First-principles data

In2Ga3AlP4Sb2 (space group Cm) by SOGGA → energy of mixing from In5AlP4Sb2 and Ga5AlP4Sb2 in the Cm structure 8.883 meV/atom
In3Ga2AlP4Sb2 (space group Cm) by r²SCAN → energy of mixing from In5AlP4Sb2 and Ga5AlP4Sb2 in the Cm structure 25.41 meV/atom